Computed values

1. Pt2GaSb (100) surface [Pmn2_1, orthorhombic], 7.6 Å film: PBE (remark: doubtful: it includes the strain energy of another functional's geometry) specific surface energy 0.93 J/m2
2. InGaAs2 [C2], (100) surface, 21.1 Å film: PBEsol (remark: doubtful: it includes the strain energy of another functional's geometry) specific surface energy 0.61 J/m2
3. Zn3Si2GeN6 [P31m], (10-10) surface, 4.7 Å film: PET-MAD-S 1.6+D3(BJ) (machine-learned potential) specific surface energy 1.81 J/m2
4. AgAlSSe [Cc], (010) surface, 8.2 Å film: LDA (remark: doubtful: it includes the strain energy of another functional's geometry) specific surface energy 0.55 J/m2
5. ordered AlP0.6As0.4 (100) surface [Imm2, orthorhombic], 5.9 Å film: PBE specific surface energy 0.87 J/m2
6. 1T-RhTe2 [P-3m1], (10-10) surface, 6.8 Å film: PBEsol specific surface energy 0.72 J/m2
7. Co2CSe (100) surface [Pmn2_1, orthorhombic], 4.2 Å film: AM05 (remark: doubtful: it includes the strain energy of another functional's geometry) specific surface energy 1.46 J/m2
8. rutile-type palladium difluoride (001) surface, 6.9 Å film: PBE specific surface energy 0.59 J/m2
9. TiMo3CN (100) surface [Imm2, orthorhombic], 8.5 Å film: PET-OMAD-S (machine-learned potential) specific surface energy 2.18 J/m2
10. PbSnSe2 (11-20) surface [R-3m, rhombohedral], 8.7 Å film: LDA (remark: doubtful: it includes the strain energy of another functional's geometry) specific surface energy 0.41 J/m2
11. zinc-blende cadmium monosulfide (110) surface [F-43m, cubic], 6.3 Å film: MACE-MPA-0 (machine-learned potential) specific surface energy 0.38 J/m2
12. Pd2GeSi [Pmn21], (100) surface, 5.2 Å film: SevenNet-l3i5 (machine-learned potential) specific surface energy 0.98 J/m2